First-principles data

transition-state theory on HSE06-D3(BJ)//r²SCAN+rVV10 gives MoCl5 adsorbed on Si-H-terminated α-cristobalite SiO₂(101) (4.9 groups/nm²) (1.63 nm² cell) (remark: not checked against measurements) a log10 of the rate constant of molecular desorption in s⁻¹ (150 °C) of 10.5, a log10 of the rate constant of molecular desorption in s⁻¹ (250 °C) of 11.7, a log10 of the rate constant of molecular desorption in s⁻¹ (350 °C) of 12.5 and a log10 of the rate constant of molecular desorption in s⁻¹ (450 °C) of 13.0.